Simulation summary

Rb₃NaTiO₄ in P2₁/c, #14, (100) facet, terminated by Rb over O; r2SCAN; Rb surface-atom displacement along the outward normal, referenced to the slab center: -0.02 Å